Simulation summary

At the HSE level, a (010) slab of V<sub>2</sub>Pt<sub>3</sub>Pd [Cmmm] (thickness t = 11.4 Å) shows a computed band gap of 0.00 eV.
According to HISS, CaCu<sub>2</sub>In [Pmma] has a computed band gap of 0.00 eV.
At the r2SCAN+D3(BJ)-ATM level, the (111) surface of K2VBr6 [Fm-3m] (17.6 Å film) (remark: doubtful: the run may have ended in a false, metastable or unconverged electronic or spin state) shows a computed band gap of 0.00 eV.
At the HSE level, a (11-20) slab of PtNi<sub>3</sub>Cu<sub>2</sub>Al<sub>4</sub> [P3m1] (thickness t = 8.0 Å) shows a computed band gap of 0.00 eV.
According to HSE, Hf<sub>2</sub>ZrTiN<sub>4</sub> [P3m1] has a computed band gap of 0.00 eV.
According to PBEsol+DMFT, a (100)-cut slab of VZnGa<sub>2</sub> (thickness: approx. 9 Å) has a computed band gap of 0.00 eV.
At the GGA-PBEsol level, a (001) slab of MgIn<sub>2</sub> [C2/c] (thickness t = 13.7 Å) shows a computed band gap of 0.00 eV.
At the HSE level, U<sub>3</sub>Pd<sub>2</sub>PtIn<sub>3</sub> [P-6] shows a computed band gap of 0.00 eV.
At the r2SCAN+SOC level, a (100) slab of SrRh<sub>2</sub>Sn<sub>2</sub> [P4/nmm] (thickness t = 6.8 Å) shows a computed band gap of 0.00 eV.
At the HISS level, ZrTa<sub>3</sub>Al<sub>2</sub>C<sub>2</sub> [P3m1] shows a computed band gap of 0.00 eV.
According to HSE, a (11-20) slab of ScCuSe<sub>2</sub> [P3m1] (thickness t = 7.8 Å) has a computed band gap of 2.32 eV.
At the r²SCAN level, a (001) film of MgAs2 (about 8 Å thick, with Sb for the outermost As) shows a computed band gap of 1.26 eV.